Calculated properties

CH3NC(CH3)NC adsorbed on Cu(111) was studied in rev-vdW-DF2, where its d_min(C–Cu), adsorbate C to surface Cu equals 1.97 Å, its d_min(N–Cu), adsorbate N to surface Cu equals 2.03 Å, its longest C-N bond length in the adsorbate equals 1.47 Å and its C-C bond length of the adsorbed species equals 1.50 Å.